Simulation summary

barium calcium palladium oxide (BaCaPd2O6) (space group Amm2, No. 38)
functional: mBEEF
remark: doubtful
hole mass (harmonic mean over directions): 2.963 m_e

Mn-Pd compound MnPd (space group P4/mmm, No. 123)
functional: OFR2
net magnetic moment: 0.00 μB/atom

Ti-Nb-Co compound Ti4NbCo5 (space group P4/mmm, No. 123)
functional: r2SCAN meta-GGA
density of states within about 0.2 eV of the Fermi level: 0.713 states/eV per atom
spin polarisation near the Fermi level: 37.85 %
largest spin moment on one atom: 1.274 μB

MgCd2Se2Te (space group Imm2)
functional: GGA-PBEsol
formation energy: -0.68 eV/atom

MgCd3STe3 (space group P3m1)
functional: MACE-MPA-0 (machine-learned potential)
volume: 33.4 Å³/atom

magnesium telluride (MgTe) (space group R-3m, No. 166), uniaxial strain ε = -1% along [11-20]
functional: HSE06+D3
lattice constant c: 21.45 Å
density: 3.843 g/cm³
mean distance to the nearest neighbour: 2.772 Å
shortest distance from Te to its first shell of neighbours: 2.772 Å
longest distance from Te to its first shell of neighbours: 2.882 Å
mean transverse strain: 0.348 %
measured: unstrained MgTe (wurtzite, P63mc): density 3.86 g/cm³ (calculated density)

Cu2Al2SeS3 (space group C2, No. 5)
functional: DFT-LDA
volume: 18.4 Å³/atom

HgTlInSnBr4 (space group Cm, No. 8)
functional: HSEsol
calculated band gap: 1.47 eV

titanium indium oxide (Ti6In2O) (space group P-3m1, No. 164)
functional: HISS
density of states within about 0.2 eV of the Fermi level: 0.275 states/eV per atom

cesium rubidium magnesium hydride (Cs2RbMg3H9) (space group R-3m, No. 166)
functional: r2SCAN meta-GGA
volume: 16.1 Å³/atom

Rb2NaRhBr6 (space group P-3m1)
functional: PET-MAD-S 1.6 (machine-learned potential)
shear modulus (Hill average): 6.55 GPa
Young's modulus (Hill average): 16.41 GPa
elastic constant C11: 25.32 GPa
elastic constant C12: 7.48 GPa
elastic constant C13: 2.88 GPa
elastic constant C33: 22.84 GPa

V-Sn compound V2Sn (space group I4/mmm, No. 139)
functional: DFT-LDA
remark: without LO-TO splitting
highest zone-center phonon frequency: 293 cm-1

BaSrLaTaO6 (space group Cm, No. 8)
functional: HSE06 hybrid DFT
volume: 15.6 Å³/atom

Pt3S4O2 (space group R3, No. 146)
functional: r2SCAN+D3(BJ)
mean electron effective mass: 0.57 m_e

Ta-Cu-Al compound TaCu2Al (space group P4/mmm, No. 123)
functional: MS2
density of states within about 0.2 eV of the Fermi level: 0.480 states/eV per atom
mean Fermi velocity: 5.988 10⁵ m/s

indium aluminum arsenide (In7AlAs8) (space group F-43m, No. 216)
functional: GW (G0W0 from r2SCAN)
calculated band gap: 0.59 eV